DFT results

At the r2SCAN ΔSCF level, a Zn atom (neighbours O at 1.95, 1.98, 2.04 and 2.08 Å; nearest metal Ga at 3.18 Å) in amorphous InGaZnO4 (cooled at 3 K/ps) (defect-free, quenched sample 8) (remark: not checked against measurements; a learned potential made the glass) shows a Zn 2p binding energy relative to the average for zinc in the defect-free film of 0.13 eV. At the r2SCAN+rVV10 level, AlCl3 on the (0001) face of α-quartz SiO2 with 9.7 F per nm² (molecularly adsorbed at 0.70 per nm²) shows a shortest Al-F bond length between adsorbate and surface of 1.96 Å and a largest change in Al-Cl bond length on adsorption of 0.028 Å. At the r2SCAN+rVV10 level, an O atom (in C5CrO5; bonded to C; one of 3 alike) of reacted Cr(CO)6 (split into C5CrO5 (on Ru) and CO (on Ru)) on Ru(0001), with a quarter layer of O in hcp hollows (2×2) (coverage 0.99 per nm²) (remark: other products may be lower) shows a d_O-C of 1.14 Å and a vertical offset Δz from the highest non-H atom of the pre-adsorption surface of 2.9 Å.